ωB97X-D3(BJ) run on transition state of the gas-phase reaction Ru(C2H5)Cp(CO)2 + Si(NH2)4 → Ru(C2H5)(NH2)(CO)2 + Si(NH2)3(cyclo[CHCHCHCHCH]), singlet path, step 1 of 2; second reactant: a molecular model of an amino group; surface modeled: silicon nitride (remark: another of the model's groups binds in the highest saddle, which may lie too low) finished: Ru-C distance (bond that the reaction breaks) = 2.44 Å, Ru-C Mayer bond order (bond that the reaction breaks) = 0.61, Si-N distance (bond that the reaction breaks) = 1.90 Å, Si-N Mayer bond order (bond that the reaction breaks) = 0.84, Ru-N distance (bond that the reaction forms) = 2.11 Å, Ru-N Mayer bond order (bond that the reaction forms) = 0.50
ωB97X-D3(BJ) run on product complex of the gas-phase protolysis Ru(MeCp)2 + HI → Ru(MeCp)I + MeCpH, singlet; MeCpH: 1-methylcyclopentadiene finished: Ru-C distance (bond that the reaction breaks) = 2.12 Å, Ru-C Mayer bond order (bond that the reaction breaks) = 2.31, H-I distance (bond that the reaction breaks) = 2.69 Å, H-I Mayer bond order (bond that the reaction breaks) = 0.00, Ru-I distance (bond that the reaction forms) = 2.70 Å, Ru-I Mayer bond order (bond that the reaction forms) = 0.78
ωB97X-D3(BJ) run on reactant complex of the gas-phase reaction RuCp2 + Si(NH2)(OSiH3)3 → Ru(NH2)Cp + Si(OSiH3)3(cyclo[CHCHCHCHCH]), singlet; second reactant: a molecular model of an amino group on oxide; surface modeled: silicon oxynitride finished: Ru-C distance (bond that the reaction breaks) = 2.16 Å, Ru-C Mayer bond order (bond that the reaction breaks) = 2.47, Si-N distance (bond that the reaction breaks) = 1.69 Å, Si-N Mayer bond order (bond that the reaction breaks) = 1.35, Ru-N distance (bond that the reaction forms) = 3.88 Å, Ru-N Mayer bond order (bond that the reaction forms) = 0.00
ωB97X-D3(BJ) run on intermediate of the gas-phase reaction RuCp2 + Si(OH)(OSiH3)3 → RuCp(OH) + Si(OSiH3)3(cyclo[CHCHCHCHCH]), singlet, with both the old and the new bonds; second reactant: a molecular model of a lone silanol; surface modeled: silica finished: Ru-C distance (bond that the reaction breaks) = 2.16 Å, Ru-C Mayer bond order (bond that the reaction breaks) = 2.24, Si-O distance (bond that the reaction breaks) = 1.92 Å, Si-O Mayer bond order (bond that the reaction breaks) = 0.68, Ru-O distance (bond that the reaction forms) = 2.09 Å, Ru-O Mayer bond order (bond that the reaction forms) = 0.43